{"compound": "Sb2TaVO8", "space_group": "Cm", "method": "DFT-HSE06", "remark": "doubtful: it includes the strain energy of another functional's geometry", "energy of mixing from SbVO4 and SbTaO4 in the Cmc21 structure [meV/atom]": 19.74}